Q: What does r2SCAN+rVV10 give for the reaction PH2* + H* → PH* + H2(g) (elimination from an adsorbed fragment; the group's H leaves with the other site's H) at two bonded surface atoms (Ge-PH2 and Ge-H) on otherwise H-terminated Ge(110) (slab model with a 1.36 nm² lateral cell) (remark: not checked against measurements; the path's product lies well above the lowest)?
A: The Eb,rev referenced to the adsorbed products is 0.07 eV.

Task: estimate the HSE06 ΔSCF on r2SCAN geometries result for Cd on Ga's site in CuAu-I ordered InGaAs2 (P-4m2) (In and Ga in alternate (001) planes (the real alloy is mostly random), charge -1, atom: As with 1 Ga at 2.42 Å, 2 In at 2.59 Å and 1 Cd at 2.62 Å, 2.6 Å from the defect) (remark: such values missed their lab check; one k-point can split like atoms by about 0.3 eV).
Answer: As 3d core-level binding energy shift from the defect-free crystal -0.55 eV

Task: estimate the transition-state theory on PBEsol with r2SCAN+rVV10's prefactor result for an isolated Na adatom on the bare InAs(110) surface (remark: the same calculation in r2SCAN+rVV10 missed its lab check on barriers).
Answer: site-to-site jump frequency per path along the second-easiest direction at 25 °C 410 s⁻¹, site-to-site jump frequency per path along the second-easiest direction at 100 °C 40000 s⁻¹, site-to-site jump frequency per path along the second-easiest direction at 250 °C 7.2e+06 s⁻¹ and site-to-site jump frequency per path along the second-easiest direction at 400 °C 1.3e+08 s⁻¹

Q: What does ωB97M-V//ωB97X-D3(BJ) give for the gas-phase ligand exchange Ti(N(CH3)2)3Cp + Al(CH3)3 → Ti(N(CH3)2)2(CH3)Cp + Al(N(CH3)2)(CH3)2 (remark: not checked against measurements)?
A: The enthalpy of reaction at 298 K is -8.9 kJ mol⁻¹, the reaction Gibbs energy ΔrG at 100 °C and 1 bar is -7.5 kJ mol⁻¹, the reaction Gibbs energy ΔrG at 200 °C and 1 bar is -7.9 kJ mol⁻¹, the reaction Gibbs energy ΔrG at 300 °C and 1 bar is -8.4 kJ mol⁻¹ and the reaction Gibbs energy ΔrG at 400 °C and 1 bar is -9.0 kJ mol⁻¹.

Q: What does PBEsol give for a 4-atom Ta cluster on clean beta-phase Si₃N₄(0001) (minimum-energy configuration found, non-reacted with the surface) (remark: the same calculation in r2SCAN+rVV10 missed its lab check; an atom lies within the surface; the intact adatom is only metastable; rests on an intact structure that is metastable against reacting with the surface; a cluster fell apart in this method; the surface is metastable, as it has a lower form)?
A: The energy gain per atom on clustering of isolated adatoms (positive if clustering is favorable) is -0.61 eV and the binding energy of one atom to the rest of the adsorbed cluster, relative to an isolated adatom (positive if bound) is -0.26 eV.

Task: estimate the HSE06 ΔSCF on r2SCAN+rVV10 geometries result for a Si atom (bonded to 3 I, and to O of the surface) of intact adsorbed SiI4 on hydroxylated m-HfO₂(-111) with terminal and bridging OH coverages of 2.3 and 2.3 nm⁻² (θ = 0.76 nm⁻²) (remark: not checked against measurements; partly dissociated, with a bond stretched by over 18%; at best metastable, as a reacted form is lower).
Answer: Si 2p3/2 CLS relative to Si coordinated to 4 I in an isolated SiI₄ molecule -0.94 eV

Task: estimate the ωB97X-D3(BJ) result for the gas-phase ligand exchange TaH(CH3)3Cl + SiH4 → TaH2(CH3)3 + SiH3Cl.
Answer: ΔS_rxn at 298 K and 1 bar 30.8 J/(mol K) and zero-point energy difference (products minus reactants) -5.1 kJ mol⁻¹

Q: What does harmonic transition-state theory on rev-vdW-DF2 give for the reaction cyclo[C(CH3)N(CH3)SiHN(CH3)]* → SiHN(C(CH3)(NCH3))(CH3)* on Ni/Si-terminated NiSi(010) (axes b < a < c) (remark: this method missed its lab check on barriers)?
A: The log10 of the rate constant of the forward reaction in s⁻¹ at 200 °C is 12.0, the log10 of the rate constant of the forward reaction in s⁻¹ at 300 °C is 12.2, the log10 of the rate constant of the forward reaction in s⁻¹ at 400 °C is 12.4 and the log10 of the reverse rate coefficient in s⁻¹ at 300 °C is 11.5.

Task: estimate the DLPNO-CCSD(T)/CBS//B3LYP-D4 plus ωB97M-V/SMD solvation result for Si–Ge bond cleavage in SiH₂(GeH₃)-GeH₃ (a cluster model of SiGe) by F⁻ in aqueous solution (no extra explicit waters, [etchant] = 1 mol/L, by an associative mechanism) (remark: this method missed its lab check; rough, as its top isn't a saddle; with so few waters the barrier may be far off; ωB97M-V's barriers for Ge and SiGe are far above those from measured etch rates).
Answer: effective activation Gibbs energy at 25 °C (maximum rise above the lowest preceding minimum, reactants included) 24.8 kJ mol⁻¹ and log10 of the per-bond transition state theory rate in s⁻¹ at 25 °C in 1 M etchant 8.5

Q: What does PBEsol ΔSCF on r2SCAN+rVV10 geometries give for a surface Pt atom (bonded to H and 9 Pt, and to Si of the adsorbate; 0.2 Å above the adsorbate-free surface's top heavy atom) beside reacted SiH2I2 (split into SiH (on Pt), H (on Pt) and 2 × I (on Pt)) on clean (111) surface of platinum (θ = 0.94 nm⁻²) (remark: its lab check passed, but had no case like this; other products may be lower)?
A: The Pt 4f7/2 core-level binding energy (CLBE, Fermi-level reference, aligned to one measured peak) is 71.59 eV and the Pt 4f7/2 CLS relative to the substrate component is 0.53 eV.

Task: estimate the HSE06 on r2SCAN geometries result for an In atom (bonded to 5 O; 3.12 Å from the defect) at interstitial H (charge +1; as a hydroxyl; nearest metals Zn at 2.4 Å, Zn at 2.5 Å, Zn at 2.5 Å, In at 2.8 Å and Zn at 2.9 Å) in amorphous oxide of In and Zn in the atomic ratio 2:1 (remark: such values missed their lab check, which had only other elements; a learned potential made the glass).
Answer: ¹¹⁵In quadrupolar coupling constant C_Q 203 MHz

Q: What does a mean-field microkinetic model on r2SCAN+rVV10//rev-vdW-DF2 (worse than guessing on published processes) give for thermal (plasma-free) ALD of Ru on Ru(0001), Ru(CO)₅ + O₃ chemistry (doses: 10 Pa for 2 s then 100 Pa for 10 s, with 5 s purges) (remark: this model missed its lab check; the model has no sink for the precursor's carbon, so any that stays limits growth; self-limited growth)?
A: The net Ru GPC at 100 °C is 4.3 atoms/nm².